First-principles data

We ran PET-OMat-S (machine-learned potential) on cubic zinc peroxide ((001) biaxial strain, ε = +3%) and found that its lowest optical phonon frequency at Γ (imaginary shown as negative) is 109.2 1/cm.
We ran HSE on ordered Zn0.6Mg0.4S0.2Te0.8 (space group R3m, rhombohedral) (remark: without LO-TO splitting) and found that its highest optical phonon frequency at Γ is 369 1/cm.